crystal  space group  functional  volume per atom [A^3/atom]
K2PbClF6  Fm-3m  r2SCAN  21.3